Calculated properties

- PtAg$_{3}$ (space group Pm$\bar{3}$m): DFT-PBEsol density of states within about 0.2 eV of the Fermi energy 0.342 states/eV per atom, ⟨v$_{F}$⟩ 8.404 10⁵ m/s